Compound  Symmetry  Method  Volume [Å³/atom]
B3As2P  Cmc21  r²SCAN  13.0